Compound	Space group	Case	Method	Result
BaLa₂FeO₆	R-3	-	DFT (PBEsol)	enthalpy of formation -2.58 eV atom⁻¹
KLaPt₂Sb₂	Pmm2	(001) biaxial strain, ε = -1.5%	vdW-DF-cx	calculated bandgap 0.00 eV
InScO3	P3m1	+1.2% biaxial strain in the (11-20) plane	vdW-DF-cx	me* 0.34 m₀
NaAgSc₂Te₂Se₂	P4/mmm	-	PBE+rVV10L	electronic DOS in a window of about ±0.2 eV centered on the Fermi energy 0.263 states/eV per atom